{"formula": "pristine p(2×2)-reconstructed Ge(100) with buckled dimers", "case": "surface Ge atom (bonded to 3 Ge, and to Cl of the adsorbate; 0.7 Å below the adsorbate-free surface's top heavy atom) beside intact adsorbed MoO2Cl2, coverage 0.78 × 10¹⁴ cm⁻²", "xc": "r2SCAN+rVV10", "shortest Ge–Ge bond length [Å]": 2.45, "longest Ge–Ge bond length [Å]": 2.46, "germanium–chlorine bond distance to the adsorbate [Å]": 2.44}